Ba₂Ga₆PdRh [R-3m]; r2SCAN (remark: metallic, and in good metals electrons carry most of the heat); bulk-to-shear modulus ratio: 1.93; longitudinal elastic wave velocity (vl): 4.30 km/s; S-wave velocity VS: 2.38 km/s; average elastic wave velocity vm: 2.65 km/s; θD: 281 K; amorphous limit of the lattice thermal conductivity: 0.64 W/mK
AuGaO2 [P63/mmc]; r2SCAN; bulk-to-shear modulus ratio: 2.97; longitudinal elastic wave velocity (vl): 5.01 km/s; S-wave velocity VS: 2.42 km/s; average elastic wave velocity vm: 2.72 km/s; θD: 353 K; amorphous limit of the lattice thermal conductivity: 1.0 W/mK
AlSe [P-6m2]; r2SCAN+rVV10; bulk-to-shear modulus ratio: 1.66; longitudinal elastic wave velocity (vl): 3.97 km/s; S-wave velocity VS: 2.29 km/s; average elastic wave velocity vm: 2.55 km/s; θD: 259 K; amorphous limit of the lattice thermal conductivity: 0.56 W/mK
Al₅Na₁₇O₁₆ [Cm]; r2SCAN; bulk-to-shear modulus ratio: 1.72; longitudinal elastic wave velocity (vl): 6.77 km/s; S-wave velocity VS: 3.87 km/s; average elastic wave velocity vm: 4.30 km/s; θD: 542 K; amorphous limit of the lattice thermal conductivity: 1.4 W/mK
Ho(CH₃ON)₂(HCO₂)₃ [C2]; r2SCAN; bulk-to-shear modulus ratio: 2.46; longitudinal elastic wave velocity (vl): 4.81 km/s; S-wave velocity VS: 2.47 km/s; average elastic wave velocity vm: 2.77 km/s; θD: 386 K; amorphous limit of the lattice thermal conductivity: 1.2 W/mK
ordered Sn₀.₂₅Ge₀.₇₅Se [Pm]; r2SCAN+rVV10; bulk-to-shear modulus ratio: 1.43; longitudinal elastic wave velocity (vl): 3.19 km/s; S-wave velocity VS: 1.92 km/s; average elastic wave velocity vm: 2.12 km/s; θD: 218 K; amorphous limit of the lattice thermal conductivity: 0.46 W/mK
B₄Fe₅Y₂ [Fmmm]; r2SCAN (remark: metallic, and in good metals electrons carry most of the heat); bulk-to-shear modulus ratio: 1.77; longitudinal elastic wave velocity (vl): 6.67 km/s; S-wave velocity VS: 3.79 km/s; average elastic wave velocity vm: 4.21 km/s; θD: 549 K; amorphous limit of the lattice thermal conductivity: 1.5 W/mK
BaBi₂CuPt [P2₁/m]; r2SCAN+rVV10 (remark: metallic, and in good metals electrons carry most of the heat); bulk-to-shear modulus ratio: 2.95; longitudinal elastic wave velocity (vl): 3.10 km/s; S-wave velocity VS: 1.50 km/s; average elastic wave velocity vm: 1.68 km/s; θD: 170 K; amorphous limit of the lattice thermal conductivity: 0.39 W/mK
Mn₉O₁₆Zn₃ [P-4m2]; r2SCAN+U; bulk-to-shear modulus ratio: 2.57; longitudinal elastic wave velocity (vl): 6.73 km/s; S-wave velocity VS: 3.41 km/s; average elastic wave velocity vm: 3.82 km/s; θD: 512 K; amorphous limit of the lattice thermal conductivity: 1.5 W/mK
BaCoN3 [C2/m]; r2SCAN; bulk-to-shear modulus ratio: 3.42; longitudinal elastic wave velocity (vl): 3.77 km/s; S-wave velocity VS: 1.73 km/s; average elastic wave velocity vm: 1.95 km/s; θD: 218 K; amorphous limit of the lattice thermal conductivity: 0.57 W/mK
Ge₇P₁₂Sr [R-3]; r2SCAN; bulk-to-shear modulus ratio: 1.40; longitudinal elastic wave velocity (vl): 5.08 km/s; S-wave velocity VS: 3.08 km/s; average elastic wave velocity vm: 3.40 km/s; θD: 364 K; amorphous limit of the lattice thermal conductivity: 0.81 W/mK
La₂O₆PdZn [P2₁/c]; r2SCAN; bulk-to-shear modulus ratio: 2.68; longitudinal elastic wave velocity (vl): 5.74 km/s; S-wave velocity VS: 2.86 km/s; average elastic wave velocity vm: 3.21 km/s; θD: 413 K; amorphous limit of the lattice thermal conductivity: 1.2 W/mK
Al₃Ca₂Sn [R-3m]; r2SCAN (remark: metallic, and in good metals electrons carry most of the heat); bulk-to-shear modulus ratio: 1.45; longitudinal elastic wave velocity (vl): 5.57 km/s; S-wave velocity VS: 3.34 km/s; average elastic wave velocity vm: 3.69 km/s; θD: 389 K; amorphous limit of the lattice thermal conductivity: 0.85 W/mK
Au₂RhZn₃Zr₃ [P-62m]; r2SCAN (remark: metallic, and in good metals electrons carry most of the heat); bulk-to-shear modulus ratio: 2.57; longitudinal elastic wave velocity (vl): 4.56 km/s; S-wave velocity VS: 2.31 km/s; average elastic wave velocity vm: 2.59 km/s; θD: 297 K; amorphous limit of the lattice thermal conductivity: 0.76 W/mK
BaCuS₃Y [P2₁/m]; r2SCAN; bulk-to-shear modulus ratio: 1.75; longitudinal elastic wave velocity (vl): 4.79 km/s; S-wave velocity VS: 2.73 km/s; average elastic wave velocity vm: 3.04 km/s; θD: 312 K; amorphous limit of the lattice thermal conductivity: 0.68 W/mK
Zr2Te4O11Cl2 [P-1]; r2SCAN+rVV10; bulk-to-shear modulus ratio: 1.41; longitudinal elastic wave velocity (vl): 3.97 km/s; S-wave velocity VS: 2.40 km/s; average elastic wave velocity vm: 2.65 km/s; θD: 308 K; amorphous limit of the lattice thermal conductivity: 0.74 W/mK
Au₂La₃Pt₇ [R-3m]; r2SCAN (remark: metallic, and in good metals electrons carry most of the heat); bulk-to-shear modulus ratio: 3.16; longitudinal elastic wave velocity (vl): 3.84 km/s; S-wave velocity VS: 1.81 km/s; average elastic wave velocity vm: 2.04 km/s; θD: 224 K; amorphous limit of the lattice thermal conductivity: 0.57 W/mK
Bi₂OSr₃ [Cmcm]; r2SCAN+rVV10 (remark: metallic, and in good metals electrons carry most of the heat); bulk-to-shear modulus ratio: 1.70; longitudinal elastic wave velocity (vl): 3.31 km/s; S-wave velocity VS: 1.90 km/s; average elastic wave velocity vm: 2.11 km/s; θD: 201 K; amorphous limit of the lattice thermal conductivity: 0.41 W/mK
Cu3TaNbO8 [P1]; r2SCAN; bulk-to-shear modulus ratio: 2.19; longitudinal elastic wave velocity (vl): 5.46 km/s; S-wave velocity VS: 2.91 km/s; average elastic wave velocity vm: 3.25 km/s; θD: 429 K; amorphous limit of the lattice thermal conductivity: 1.2 W/mK
Y5Bi3 [Pnma]; r2SCAN+rVV10 (remark: metallic, and in good metals electrons carry most of the heat); bulk-to-shear modulus ratio: 1.82; longitudinal elastic wave velocity (vl): 3.78 km/s; S-wave velocity VS: 2.13 km/s; average elastic wave velocity vm: 2.37 km/s; θD: 229 K; amorphous limit of the lattice thermal conductivity: 0.47 W/mK
Ru2GeAs [Pmc21]; r2SCAN (remark: metallic, and in good metals electrons carry most of the heat); bulk-to-shear modulus ratio: 2.01; longitudinal elastic wave velocity (vl): 5.84 km/s; S-wave velocity VS: 3.20 km/s; average elastic wave velocity vm: 3.56 km/s; θD: 432 K; amorphous limit of the lattice thermal conductivity: 1.1 W/mK
Sr2Ta2O7 [Fd-3m]; r2SCAN; bulk-to-shear modulus ratio: 1.60; longitudinal elastic wave velocity (vl): 6.55 km/s; S-wave velocity VS: 3.82 km/s; average elastic wave velocity vm: 4.24 km/s; θD: 528 K; amorphous limit of the lattice thermal conductivity: 1.4 W/mK
Al₄Co₂NiRh [R-3m]; r2SCAN (remark: metallic, and in good metals electrons carry most of the heat); bulk-to-shear modulus ratio: 1.61; longitudinal elastic wave velocity (vl): 6.99 km/s; S-wave velocity VS: 4.07 km/s; average elastic wave velocity vm: 4.52 km/s; θD: 585 K; amorphous limit of the lattice thermal conductivity: 1.6 W/mK
Mn₂Pd₉Rh [P4/mmm]; r2SCAN (remark: metallic, and in good metals electrons carry most of the heat); bulk-to-shear modulus ratio: 2.61; longitudinal elastic wave velocity (vl): 4.91 km/s; S-wave velocity VS: 2.47 km/s; average elastic wave velocity vm: 2.77 km/s; θD: 336 K; amorphous limit of the lattice thermal conductivity: 0.91 W/mK
La₈PS₃Te₄ [R-3m]; r2SCAN+rVV10 (remark: metallic, and in good metals electrons carry most of the heat); bulk-to-shear modulus ratio: 1.84; longitudinal elastic wave velocity (vl): 4.44 km/s; S-wave velocity VS: 2.49 km/s; average elastic wave velocity vm: 2.77 km/s; θD: 267 K; amorphous limit of the lattice thermal conductivity: 0.55 W/mK
GaPS₂Se₂ [P1]; r2SCAN+rVV10; bulk-to-shear modulus ratio: 1.53; longitudinal elastic wave velocity (vl): 3.73 km/s; S-wave velocity VS: 2.20 km/s; average elastic wave velocity vm: 2.44 km/s; θD: 252 K; amorphous limit of the lattice thermal conductivity: 0.54 W/mK
As₂BaIn₂ [P2₁/m]; r2SCAN+rVV10; bulk-to-shear modulus ratio: 1.66; longitudinal elastic wave velocity (vl): 3.61 km/s; S-wave velocity VS: 2.09 km/s; average elastic wave velocity vm: 2.32 km/s; θD: 224 K; amorphous limit of the lattice thermal conductivity: 0.46 W/mK
Pd₂Sc₂Sn [P4/mbm]; r2SCAN (remark: metallic, and in good metals electrons carry most of the heat); bulk-to-shear modulus ratio: 3.11; longitudinal elastic wave velocity (vl): 4.66 km/s; S-wave velocity VS: 2.21 km/s; average elastic wave velocity vm: 2.49 km/s; θD: 278 K; amorphous limit of the lattice thermal conductivity: 0.71 W/mK
AgInHfS4 [Imma]; r2SCAN; bulk-to-shear modulus ratio: 3.22; longitudinal elastic wave velocity (vl): 4.31 km/s; S-wave velocity VS: 2.02 km/s; average elastic wave velocity vm: 2.27 km/s; θD: 240 K; amorphous limit of the lattice thermal conductivity: 0.58 W/mK
Au₂Cl₂S [P-1]; r2SCAN+rVV10; bulk-to-shear modulus ratio: 3.19; longitudinal elastic wave velocity (vl): 2.43 km/s; S-wave velocity VS: 1.14 km/s; average elastic wave velocity vm: 1.28 km/s; θD: 136 K; amorphous limit of the lattice thermal conductivity: 0.33 W/mK
Au₂InLaSi [P4/nmm]; r2SCAN (remark: metallic, and in good metals electrons carry most of the heat); bulk-to-shear modulus ratio: 2.34; longitudinal elastic wave velocity (vl): 3.90 km/s; S-wave velocity VS: 2.03 km/s; average elastic wave velocity vm: 2.27 km/s; θD: 243 K; amorphous limit of the lattice thermal conductivity: 0.57 W/mK
GaSSc₂ [Cmcm]; r2SCAN (remark: metallic, and in good metals electrons carry most of the heat); bulk-to-shear modulus ratio: 1.55; longitudinal elastic wave velocity (vl): 6.40 km/s; S-wave velocity VS: 3.77 km/s; average elastic wave velocity vm: 4.18 km/s; θD: 469 K; amorphous limit of the lattice thermal conductivity: 1.1 W/mK